{"compound": "rhombohedral C3Si5", "space_group": "R3m", "system": "(11-20) face, 4.8 Å slab", "method": "WC", "electronic DOS in a window of about ±0.2 eV centered on the Fermi energy [states/eV per atom]": 0.255}
{"compound": "trigonal LiCrPBr", "space_group": "P3m1", "method": "r²SCAN", "directionally averaged hole effective mass (harmonic mean) [m₀]": 1.161, "maximum local spin moment [μ_B]": 3.158}